EV93 gives Cl6 Ga1 In2 Na1 (space group R-3, No. 148) (remark: doubtful) a harmonic mean of the directional hole effective masses of 1.474 m₀. rMS-RPBEl gives WHfNbO6 (space group P312) an E$_{f}$ of -2.19 eV atom⁻¹. PET-OMAD-S+D3(BJ) (machine-learned potential) gives Se2 Te1 (space group C2, No. 5) (-2.25% (010) biaxial strain) (remark: doubtful: it relaxed to a cell whose proportions differ from the given one's by over 8%) a V/N of 23.8 Å³ per atom. rVV10 gives Se1 Te5 Zr3 (space group P3m1, No. 156) (remark: without LO-TO splitting) an ω$_{max}$(Γ) of 217 cm-1.